- AgCo2Ti2 (P4/mbm): DFT-r2SCAN 3d-projected local density of states at the Fermi level per eV per titanium atom 0.69, 3d-projected local density of states at the Fermi level per eV per cobalt atom 0.40, 4d-projected local density of states at the Fermi level per eV per silver atom 0.037
- Al2PtRu (P4/mmm): DFT-r2SCAN 4d-projected local density of states at the Fermi level per eV per ruthenium atom 0.21, 5d-projected local density of states at the Fermi level per eV per platinum atom 0.083, 3p-projected local density of states at the Fermi level per eV per aluminum atom 0.085